Simulation summary

bare Ru(0001), surface Ru atom (bonded to 9 Ru, and to Cl of the adsorbate; level with the adsorbate-free surface's top heavy atom; one of 7 alike) beside reacted WCl6 (split into Cl4W (on Ru) and 2 × Cl (on Ru)), coverage 0.99 per nm²
functional: r²SCAN on r²SCAN+rVV10 geometries
remark: other products may be lower
ground-state QTAIM charge of Ru: 0.11 e
Bader charge of Ru with the core hole (hole charge included): -0.18 e
initial-state Ru 3d5/2 CLS range over like atoms (max − min): 0.16 eV

first transition state for breaking the Si-O bond of Si(CH3)2(OH)-OSi(OH)3 (SiCOH low-k cluster model) with H2F3⁻ in aqueous solution, 3 further explicit waters, etchant at 1 mol/L, associative path; at this point: Si-F forms and H transfer
functional: B3LYP-D4/C-PCM
length of the Si–O bond to the leaving group: 1.778 angstrom
magnitude of the imaginary frequency ν‡: 120 cm-1
Si···F distance for the bond being formed: 2.180 angstrom
attack angle relative to the bond to the leaving group: 171 degrees